DFT results

## SiHF3 (space group P63), at 8 GPa
DFT (LDA) results
atomic volume: 9.4 Å^3/atom

## Bi2Ge3Se3Te3 (space group R3m)
rev-vdW-DF2 results
atomic volume: 28.4 Å^3/atom

## C3HgMg2N6 (space group C2/m)
PET-OMAD-S (machine-learned potential) results
atomic volume: 11.7 Å^3/atom

## NbPtAg3Pd (space group C2/m)
DFT-PBEsol results
atomic volume: 16.0 Å^3/atom